compound; symmetry; case; functional; remark; result
3C-SiC; F-43m; Au on Si's site, 3C polytype, charge -1, spin 1, about C3v symmetry, nucleus: Si with 4 C at 1.82 to 1.90 Å, 3.06 Å from the atom with the most spin, mean of 3 alike; DD-PBE0 on HSE06 geometries; the ground state is unsure; net unpaired spin inside the atomic Voronoi polyhedron 0.013 electrons
low quartz (silica); -; Ag substituting for Si, charge +1, spin 1, about C1 symmetry, nucleus: Si with 4 O at 1.59 to 1.70 Å, 1.7 Å from the atom with the most spin, mean of 2 alike; DD-PBE0 on HSE06 geometries; "a lower, rearranged state exists; may be spin-contaminated"; net unpaired spin inside the atomic Voronoi polyhedron -0.007 electrons
zircon-type hafnium silicate; -; La substituting for Hf, charge +1, spin 1, about C1 symmetry, nucleus: Si with 4 O at 1.60 to 1.65 Å, 1.65 Å from the atom with the most spin, mean of 2 alike; DD-PBE0 on HSE06 geometries; the defect's images may have set the spin's place; net unpaired spin inside the atomic Voronoi polyhedron -0.008 electrons
diamond cubic silicon; -; substitutional S dopant neighboring a substitutional Pt dopant, charge +1, spin 1/2, about C1 symmetry, nucleus: Si with 4 Si at 2.35 to 2.37 Å, 5.92 Å from the atom with the most spin; PBEsol on HSE06 geometries; -; net unpaired spin inside the atomic Voronoi polyhedron 0.024 electrons
monoclinic ZrO2; P21/c; Hf on Zr's site next to N on O's site, charge +2, spin 1/2, on the O site with 3 Zr at a mean 2.09 Å, about C1 symmetry, nucleus: Hf with 6 O at 2.06 to 2.25 Å and 1 N at 2.24 Å, part of the defect, 2.24 Å from the atom with the most spin; HSE06; -; "net unpaired spin inside the atomic Voronoi polyhedron -0.004 electrons; local p-channel spin population (PAW-sphere projection) -0.001 electrons; atomic d spin population ρd (PAW sphere) -0.006 electrons"
monoclinic hafnia; P21/c; Lu substituting for Hf neighboring C substituting for O, charge 0, spin 1/2, on the O site with 3 Hf at a mean 2.08 Å, about C1 symmetry, nucleus: Hf with 6 O at 2.07 to 2.27 Å and 1 C at 2.22 Å, 2.22 Å from the atom with the most spin; r2SCAN on HSE06 geometries; -; net unpaired spin inside the atomic Voronoi polyhedron 0.012 electrons
cassiterite (tin dioxide); -; Zn substituting for Sn neighboring Ta substituting for Sn, charge 0, spin 1/2, about Cs symmetry, nucleus: Sn with 6 O at 2.00 to 2.17 Å, 2.17 Å from the atom with the most spin; PBEsol on HSE06 geometries; -; net unpaired spin inside the atomic Voronoi polyhedron -0.006 electrons
diamond-cubic germanium; -; substitutional P dopant neighboring a substitutional Bi dopant, at the measured lattice, charge +1, spin 1/2, about Cs symmetry, nucleus: Ge with 4 Ge at 2.44 to 2.45 Å, 10.46 Å from the atom with the most spin, mean of 2 alike; PBEsol on HSE06 geometries; this charge is never the stable one; net unpaired spin inside the atomic Voronoi polyhedron 0.011 electrons
corundum (aluminum oxide); -; Zr substituting for Al neighboring N substituting for O, charge -1, spin 1/2, about C1 symmetry, nucleus: Zr with 1 N at 2.06 Å and 5 O at 2.07 to 2.22 Å, part of the defect and with the most spin; HSE06; -; "net unpaired spin inside the atomic Voronoi polyhedron 0.690 electrons; s contribution to the site's PAW-sphere spin magnetisation 0.058 electrons; local p-channel spin population (PAW-sphere projection) -0.001 electrons; atomic d spin population ρd (PAW sphere) 0.540 electrons; f component of the site's PAW-sphere spin magnetisation 0.001 electrons"
C; Fd-3m; Be on C's site next to Sn on C's site, charge +1, spin 1/2, about Cs symmetry, nucleus: C with 4 C at 1.53 to 1.55 Å, 2.36 Å from the atom with the most spin, mean of 2 alike; r2SCAN on HSE06 geometries; -; net unpaired spin inside the atomic Voronoi polyhedron 0.018 electrons
cubic yttria; -; Hf substituting for Y neighboring F substituting for O, charge -2, spin 1, on the Y site with 6 O at a mean 2.28 Å, about C1 symmetry, nucleus: Y with 6 O at 2.24 to 2.39 Å, 3.79 Å from the atom with the most spin; HSE06; -; "net unpaired spin inside the atomic Voronoi polyhedron 0.137 electrons; s contribution to the site's PAW-sphere spin magnetisation 0.005 electrons; local p-channel spin population (PAW-sphere projection) 0.022 electrons; atomic d spin population ρd (PAW sphere) 0.062 electrons; f component of the site's PAW-sphere spin magnetisation 0.005 electrons"
zinc-blende Si0.5Ge0.5; -; Zn substituting for Si, an ordered alloy, charge -1, spin 1/2, about Cs symmetry, nucleus: Ge with 4 Si at 2.40 to 2.41 Å, 3.89 Å from the atom with the most spin; HSE06; probably depends on the cell's size; "net unpaired spin inside the atomic Voronoi polyhedron 0.029 electrons; s contribution to the site's PAW-sphere spin magnetisation 0.001 electrons; local p-channel spin population (PAW-sphere projection) 0.018 electrons; atomic d spin population ρd (PAW sphere) 0.001 electrons"
Si2N2O; Cmc21; Mn on Si's site, charge -1, spin 2, about C1 symmetry, nucleus: Si with 1 O at 1.64 Å and 3 N at 1.68 to 1.74 Å, 3.16 Å from the atom with the most spin; PBEsol on HSE06 geometries; -; net unpaired spin inside the atomic Voronoi polyhedron 0.014 electrons
zinc-blende GaAs; F-43m; Ir on Ga's site, charge +1, spin 1/2, about C3v symmetry, nucleus: As with 1 Ir at 2.40 Å and 3 Ga at 2.48 Å, 2.4 Å from the atom with the most spin; HSE06; sensitive to the k-mesh; "net unpaired spin inside the atomic Voronoi polyhedron 0.160 electrons; s contribution to the site's PAW-sphere spin magnetisation 0.009 electrons; local p-channel spin population (PAW-sphere projection) 0.071 electrons"
zinc-blende gallium phosphide; F-43m; Sn substituting for P, charge +1, spin 1, about C3v symmetry, nucleus: P with 4 Ga at 2.34 to 2.36 Å, 3.9 Å from the atom with the most spin, mean of 3 alike; DD-PBE0 on HSE06 geometries; the ground state is unsure; net unpaired spin inside the atomic Voronoi polyhedron 0.019 electrons
ordered Hf0.5Zr0.5O2; Pc; W substituting for Hf neighboring Al substituting for Zr, polar orthorhombic phase, Hf and Zr in alternate (001) planes, charge +2, spin 1/2, about C1 symmetry, nucleus: W with 7 O at 1.83 to 2.20 Å, part of the defect, 3.27 Å from the atom with the most spin; DD-PBE0 on HSE06 geometries; -; net unpaired spin inside the atomic Voronoi polyhedron -0.002 electrons